First-principles data

beryllium in place of an ruthenium atom in amorphous Ru50Ta50, site average by PBEsol on r2SCAN geometries (remark: not checked against measurements; a learned potential made the glass; only 2 sites gave a value; sites were chosen for an easy hop of the host's atom) → binding energy to a neighboring Ru vacancy (positive = attractive) -0.44 eV, E_m (hop into adjacent Ru vacancy) 0.66 eV